DFT results

At the optB86b-vdW on r2SCAN geometries level, Hf on Si's site in Mo3Si (Pm-3n) (remark: not checked against measurements) shows a solution energy of Hf relative to bulk Hf and bulk Si of 2.06 eV.
At the DFT-PBEsol level, the band of the Hf-O stretch of O bonded to C and Hf (mixed with the O-C stretch of CH3 bonded to O; 2 modes per cell) at the reacting site before the step O-Hf(OMe)3* + H2S → O-Hf(OMe)2(SH)* + MeOH (earlier: Hf(OMe)4 monomer binds at O-H and loses OMe as MeOH) on α-cristobalite SiO2(101) with 4.9 single silanols per nm² (1.6 nm² cell) (remark: such values missed their lab check in r2SCAN+rVV10; less sure, as it couples to atoms that were held) shows a harmonic freq. (intensity-weighted avg.) of 487 cm^-1.
At the LAK on r2SCAN geometries level, an H on metal at interstitial H (charge -1) in amorphous InGaO_x (In/Ga = 2/1) (remark: such values missed their lab check, which had only other elements; a learned potential made the glass; some sites aren't minima in HSE06; some sites include a lasting rearrangement of the glass; most sites probably have a lower form) shows a magnitude of the ²H NQCC C_Q, 32-site average of 0.061 MHz, a ²H nuclear quadrupole coupling constant C_Q (absolute value, minimum over 32 sites) of 0.036 MHz, a magnitude of the ²H NQCC C_Q, highest of 32 sites of 0.099 MHz, a 1σ scatter of absolute ²H C_Q values over 32 sites of 0.017 MHz, a ²H NQCC magnitude abs(C_Q), averaged over the 3 sites where it is bonded to 1 Ga of 0.081 MHz and a ²H NQCC magnitude abs(C_Q), averaged over the 4 sites where it is bonded to 1 In of 0.057 MHz.
According to r2SCAN ΔSCF, the Va_B–Hᵢ pair in hexagonal boron nitride (at the measured lattice, charge -2, atom: N with 1 H at 1.06 Å and 2 B at 1.40 to 1.41 Å, 1.1 Å from the defect) (remark: such values missed their lab check) has a N 1s BE shift vs. pristine crystal of -2.61 eV, a N 1s initial-state CLS vs. defect-free bulk of -2.59 eV and a screening contribution to the N 1s binding-energy shift with respect to the pristine crystal of -0.02 eV.
At the r2SCAN+rVV10 level, the band of the symmetric Si-C stretch of CH3 bonded to Si (one mode per cell) at the reacting site after the step O-H* + SiMe3(NMe2) → O-SiMe3* + HNMe2 on amorphous InGaZnO₄ slab bearing 6.9 OH per square nanometer of surface (lateral cell size 1.2 nm²) (remark: not checked against measurements; one small patch, and a learned potential made the glass; the product may have lower forms) shows an infrared intensity I_⊥ (per cell, field perpendicular to the surface plane) of 2.3 km/mol.
At the DD-PBE0 on HSE06 geometries level, the Mg_Ga–Hᵢ pair in zinc-blende gallium(III) phosphide (charge -1, spin 1/2, about Cs symmetry, nucleus: Ga with 4 P at 2.32 to 2.37 Å, 7.76 Å from the atom with the most spin) (remark: this charge is never the stable one; the isotropic part lacks core polarization) shows a Fermi contact term for ⁶⁹Ga of 136 MHz and a ⁶⁹Ga anisotropic hyperfine parameter b (A∥ = a + 2b) of 3.82 MHz.
According to HSE06 on r2SCAN geometries, a Zn atom (bonded to 3 O; to 4 O without the defect; 1.59 Å from the defect) at an O vacancy with one H 2.9 Å away (charge -1; as H on metal; the missing O was bonded to 4 Zn; the metals nearest to the vacant site are Zn at 1.5 Å, Zn at 1.6 Å, Zn at 1.8 Å, Zn at 2.3 Å and Zn at 3.2 Å) in amorphous InZnO_x (In/Zn = 1/2) (remark: such values missed their lab check; a learned potential made the glass; it may ionize in a larger cell; metals trap two of the electrons, and in HSE06 such forms are almost never as stable as charge +1) has a ⁶⁷Zn NQCC (C_Q) of -18.2 MHz.
At the DD-r2SCAN level, a N_O center in HfZrO₄ (HZO) (Pc) (O site, 2 Hf + 1 Zr neighbours at a mean 2.11 Å, net moment 1 μB at charge +2 and 0 μB at charge +1, metastable form at charge +2) (remark: the host also self-traps holes; such barriers missed their lab check, and real ones can be far lower) shows a classical barrier for hole capture at charge state +1 (configuration-coordinate diagram) of 0.08 eV and a Marcus barrier for hole capture in charge state +1 of 0.06 eV.
At the DFT-PBEsol level, randomly placed Hf atoms on Al sites in RuAl (ruthenium aluminide) (Pm3̄m) (2.8 defects per 100 lattice sites, i.e. 6% of the Al sublattice) shows a root-mean-square displacement of atoms from their ideal lattice positions of 0.04 Å and an ε_max, largest principal strain against the volume-matched perfect crystal, in any cell, ±2 pp of 0.2 %.
At the ωB97M-V/C-PCM//B3LYP-D4 level, the breaking by OH⁻ in the presence of N(CH₃)₄⁺, in water, of the Si-Si bond of an edge Si(OH)₂-Si on a ten-atom silicon cage capped with H (a (100)-face cluster model of silicon) (extra explicit H2O: 3, etchant: 1 mol/L, preassociated, mechanism: associative) (remark: this method missed its lab check) shows a Gibbs free energy of the reactant complex relative to the separated reactants at 25 °C of -33.5 kJ mol⁻¹, a ΔG of TS1 for Si-O bond formation at 25 °C with respect to the separate reactants of 24.9 kJ mol⁻¹, a ΔG for forming the first intermediate, an adduct, from the separate reactants at 25 °C of -13.7 kJ mol⁻¹, a Gibbs energy of the 2nd intermediate with respect to the infinitely separated reactants at 25 °C (bond ruptured, new group attached to the centre) of -61.6 kJ mol⁻¹, a G(TS3, H transfer) − G(isolated reactants) at 25 °C of -45.1 kJ mol⁻¹ and a Gibbs energy ΔG of the post-reactive complex relative to the reactants at infinite separation (25 °C) of -109.2 kJ mol⁻¹.
According to DFT-r2SCAN, Hf atom migration along the coincidence-matched Cu(111)/TiN(111) heterointerface with N-terminated TiN (4:3 heterointerface supercell, azimuthal angle 30°, misfit strain of -2.4% and -2.4% accommodated in TiN) (remark: this method missed its lab check; an idealized interface; may depend on the cell's width) has an activation energy difference relative to bulk diffusion, along the easiest direction of 2.16 eV and an activation energy of the triple product sδD_gb minus that of bulk diffusion (easiest direction) of -0.64 eV.
According to PBEsol ΔSCF on r2SCAN geometries, the Al_Hf–Ti_Hf pair in monoclinic hafnia (P2₁/c) (charge -1, atom: Ti with 7 O at 1.89 to 2.32 Å, part of the defect) (remark: such values missed their lab check, which had only other elements) has a Ti 2p XPS chemical shift vs. Ti on the Hf site (q = 0) of -0.28 eV.
At the DD-r2SCAN level, an In_Al center in sapphire (aluminum oxide) (charge-state-specific ground-state geometry) (remark: not checked against measurements) shows a trap level E_t − E_v (0/+) of 1.14 eV, a pressure coefficient of ε(+1/0) − E_V of -8 meV/GPa and a linear pressure coefficient of E_CBM − ε(+1/0) of 59 meV/GPa.
According to r2SCAN+rVV10, a single P adatom on Os(0001) has a d(ad–Os), shortest, most stable site of 2.34 Å, an adsorption height at the most stable site, measured from the clean surface's topmost atom of 1.67 Å, a net Bader charge at the lowest-energy adsorption site of -0.15 e, an absolute Hirshfeld spin moment of the adatom at its most stable site of 0.00 Bohr magnetons and an energy in the hcp hollow less that in the fcc hollow of -0.295 eV.
At the HSE06 on r2SCAN geometries level, an In atom (bonded to 6 O; to 5 O without the defect; 2.63 Å from the defect) at interstitial H (charge -1; as a hydroxyl; nearest metals In at 2.6 Å, Zn at 2.8 Å, In at 2.8 Å, In at 2.9 Å and In at 3.0 Å) in amorphous phase of In-Ga-Zn-O with 3:1:1 cation stoichiometry (remark: such values missed their lab check, which had only other elements; a learned potential made the glass; it may ionize in a larger cell; metals trap two of the electrons, and in HSE06 such forms are almost never as stable as charge +1; includes a lasting rearrangement of the glass) shows a ¹¹⁵In C_Q of -261 MHz.
According to DFT-HSE06, a Si dangling bond (backed by two Si and one Ge, a centre of the Pb family) with added SH near the interface of SiO₂ layer on Si₀.₇₅Ge₀.₂₅(001) strained to match silicon in-plane (z = 0.9 Å into Si₀.₇₅Ge₀.₂₅, with z = 0 at interface 1) (remark: one site in one model; shallow levels aren't counted; a lower structure may be missing; its depth differs with its charge) has a stable charge state q for E_F anywhere in the Si₀.₇₅Ge₀.₂₅ band gap of 0.00 e.